Ti4In, (010) film, about 8 Å thick ({001} on the underlying tetragonal axes) by DFT-r2SCAN (remark: doubtful: the cells may be in different spin or electronic states, so their differences needn't come from the stated change) → work function 3.80 eV
NiAu7 (Fm-3m, #225), neutral V_Au (next to 12 Au), calculated in a cell of 32 atoms by DFT-PBEsol (remark: doubtful: the average over energy may be far from the value at the Fermi level itself, and can even change the other way) → density of states within about 0.4 eV of the Fermi level 0.544 states/eV per atom
HfZrAl (P63/mmc, #194) by PET-OMAD-S (machine-learned potential) → elastic constant C44 52.30 GPa, highest zone-centre vibration of the computed cell 299.2 cm⁻¹, energy of mixing from Zr2Al and Hf2Al in the P63/mmc structure 6.019 meV/atom, Poisson's ratio (Hill average) 0.278, longitudinal speed of sound in a polycrystal 4.636 km/s, transverse speed of sound in a polycrystal 2.570 km/s
Cs4HgP2 (R-3m) by SevenNet-l3i5 (machine-learned potential) (remark: without LO-TO splitting) → top optical phonon 321 cm-1
MgHg3Se2Te2 (Cmm2, #35), neutral Te_Se, calculated in a cell of 32 atoms by HISS+SOC → calculated widest gap near the Fermi level 0.770 eV, calculated gap between filled and empty levels 0.770 eV
NiPbF6 (R-3, #148), Sn_Pb, 1/4 substitution by DFT-HSE06 → calculated widest gap near the Fermi level 3.215 eV, calculated gap between filled and empty levels 3.215 eV, net spin moment of the cell 8 μB, largest spin moment on one atom 1.797 μB
Sn3Se4 (110) (C2/m, #12), 3.8 Å thick by optB86b-vdW → ionization energy 5.18 eV
Fe3Ni8 (C2/m) by HSE12s → calculated band gap 0.00 eV